Calculations on the recoil ejection of F from the surface of initially bare amorphous HfO2, then modified (O replaced by 2 F: 0.8 per nm²) (kick along the outward normal to the F atom, which has 2 F-Hf bonds to the surface and lies 0.57 Å below the highest atom, 1.19 nm² cell at 0 K, one trajectory after a recoil of 9.467 eV) with r2SCAN molecular dynamics (remark: the fragment may still share charge with the slab where its flight was stopped; a learned potential made the glass) yield a normal translational energy En of F at time 50.77 fs of 2.50 eV and a normal translational energy En of F at time 60.87 fs of 2.23 eV. With HSE06, we obtain for the point defect W(In) in ZnGaInO4 (P2/m) (Ga and Zn ordered in rows, charge +1, spin 1, on the In site with 6 O at a mean 2.19 Å, about C2h symmetry, nucleus: Ga with 5 O at 1.86 to 2.16 Å, 3.61 Å from the atom with the most spin, mean of 2 alike) (remark: sensitive to the k-mesh; rough, as it's sensitive to the k-mesh; the isotropic part lacks core polarization) a ⁶⁹Ga isotropic hyperfine coupling of 15.1 MHz and an axial hyperfine coupling constant b of ⁶⁹Ga (with A∥ = a + 2b) of 0.73 MHz. With harmonic transition-state theory on r2SCAN+rVV10//rev-vdW-DF2, we obtain for the reaction Ni(CH2CHCH2)(Cp)* + H* → Ni(CH2CHCH2)* + CpH* on Al/Ni-terminated NiAl(110) precovered with 10.7 H per nm² (0.94 nm² cell) (remark: the same calculation in rev-vdW-DF2 missed its lab check on clean surfaces' barriers; the layer rearranges into a higher form than its reference, and a lower one may exist; the path may rise further; only an estimate, as no saddle converged; may be too fast, as any rise to the separated fragments isn't counted) a common logarithm of the rate constant of the forward reaction in s⁻¹ per site, at 200 °C and unit coverages of -1.6, a common logarithm of the rate constant of the forward reaction in s⁻¹ per site, at 300 °C and unit coverages of 0.8 and a common logarithm of the rate constant of the forward reaction in s⁻¹ per site, at 400 °C and unit coverages of 2.5. With RPBE, we obtain for a Sb monomer on Au(111) (remark: not checked against measurements) an energy change on adsorbing an isolated atom on the surface (negative if bound) of -2.652 eV. Calculations on an O atom (bonded to C, and to Al of the surface) of intact adsorbed acetic acid on clean α-Al2O3(1-102) surface (surface coverage 0.82 nm⁻²) with r2SCAN ΔSCF on r2SCAN+rVV10 geometries (remark: at best metastable, as a reacted form is lower) yield an O 1s core-level binding energy (CLBE, from the surface's pre-adsorption vacuum level, aligned to one measured peak) of 537.07 eV, an O 1s BE shift from the substrate signal of 1.06 eV, an O 1s XPS shift due to initial-state effects, measured from the substrate's own peak of 0.45 eV and a core-hole screening contribution to the O 1s BE shift relative to the substrate signal of 0.61 eV. Calculations on an O atom (in Cl3HOV; bonded to H and V; donating an H bond to O) of the adsorbed product of the step O-H* + VOCl3 → O-VCl3(OH)* on SiO2(101) (α-cristobalite, single SiOH: 4.9 nm⁻²) (surface coverage 0.61 nm⁻²) with HSE06 ΔSCF on r2SCAN+rVV10 geometries (remark: not checked against measurements; the product may have lower forms) yield an EB(O 1s) − EB(O 1s, O bonded to V in VOCl3 gas) of -0.80 eV. Calculations on a polar Pca2_1 ZrO2(001) slab between the Zr faces of two ZrB2(0001) electrodes shorted together (8 cation planes thick, AlB2-type ZrB2 strained to fit the film, abrupt single-domain model, polarization counted from cubic fluorite, at the interface that the polarization points away from) with r2SCAN+rVV10 (remark: not checked against measurements; the film became distorted at an interface) yield a distance between the film's outermost cation plane and the first electrode plane of 2.98 angstrom, an out-of-plane buckling of the electrode's atomic layer adjacent to the film of 0.14 angstrom, a Bader charge per unit area of the electrode half nearer the interface of 5.92 e/nm², a mean Bader charge on the outermost oxygen atoms of the film of -1.41 e and a largest outward offset of the film's O from its terminal cation layer of 1.66 angstrom. With DD-PBE0 on r2SCAN geometries, we obtain for an interstitial Rh atom in hydrogenated amorphous carbon (a-C:H) containing 36 at.% H (charge 0 e, most stable site in each amorphous cell, cell-averaged) (remark: not checked against measurements; the glass is a bond-switching model; the glass settled further in some cells) a formation energy with μ_Rh set to the energy of an isolated Rh atom of -3.15 eV. With HSE06 on r2SCAN geometries, we obtain for an O atom (bonded to 3 In; to 2 In and 1 Zn without the defect; 1.90 Å from the defect) at an O vacancy (charge +2; the missing O was bonded to 3 In; nearest metals In at 2.0 Å, In at 2.0 Å, In at 2.2 Å, In at 3.4 Å and In at 3.4 Å) in amorphous indium-zinc oxide (2:1 In:Zn) (remark: such values missed their lab check; a learned potential made the glass) a nuclear quadrupole coupling constant C_Q of ¹⁷O of 6.30 MHz. With RPBE on r2SCAN geometries, we obtain for diffusion of interstitial Re in V2N (P-31m) (remark: not checked against measurements) a barrier to migration parallel to the (001) plane of 1.68 eV, an upper bound on the migration barrier for three-dimensional diffusion of 2.39 eV and a formation energy of the highest transition state for Re migration, referenced to bulk Re of 7.53 eV. With PBEsol, we obtain for randomly distributed P_Al substitutional defects in Al2Cu (I4/mcm) (Al-site fraction 18%, overall site fraction 11.9/100) (remark: many defects may have changed form on relaxing; not fully relaxed) a root-mean-square displacement of atoms from their ideal lattice positions of 0.25 angstrom and a maximum principal strain relative to the perfect crystal at equal volume, in any cell, ±2 percentage points of 1.8 %. Calculations on a C atom (bonded to 2 H and 2 C; one of 2 alike) of intact adsorbed butanal on bare (0001)-oriented cobalt surface (surface coverage 1.19 nm⁻²) with r2SCAN on r2SCAN+rVV10 geometries yield a Bader charge on C in the ground state of 0.03 e and a CLS_max − CLS_min for C 1s over like atoms (initial state) of 0.25 eV.